Simulation summary

hydroxylated (101) face of α-cristobalite SiO2 with 4.9 OH nm⁻² present as single silanols, loss peak (mostly the umbrella of CH3 bonded to Si) in the infrared difference spectrum (after less before, reacting groups only, field normal to the surface, 20 cm-1 line width) of the step O-SiMe3* + AlCl3 → O-AlCl2* + SiMe3Cl (earlier: SiMe3(NMe2) binds at O-H and loses NMe2 as HNMe2), 1.6 nm² supercell by r2SCAN+rVV10 (remark: not checked against measurements; the product may have lower forms) => infrared (IR) absorption intensity lost per simulation cell, as for one line of the same height 7.7 km/mol